Computed values

unsupported 6-cation-layer Hf0.5Zr0.5O2 (-111) slab cleaved from the monoclinic P21/c phase, Hf and Zr in alternate planes, bare, doped with 1 Sr for Hf and 1 O vacancy per 44 Å² cell, dopants in the outermost cation layer by r²SCAN+rVV10 (remark: not checked against measurements) → solution energy (taking up rock-salt SrO and giving off monoclinic HfO2) -0.908 eV per Sr, change on doping in the vacuum-level step (face near the dopants minus far face) -1.29 eV
freestanding ZrO2 membrane with (001) faces and 6 cation layers, derived from the polar oIII polymorph (Pca2_1), polar axis [001], 1×2 slab with 2 OH⁻ added to the positively poled face and 2 H⁺ to the negatively poled face, 1 Zr replaced by Sr and 1 O removed per 53 Å² cell, Sr in the outermost cation layer of the negatively poled face by LDA on r²SCAN+rVV10 geometries (remark: not checked against measurements) → solution energy (taking up rock-salt SrO and giving off monoclinic ZrO2) -1.553 eV per Sr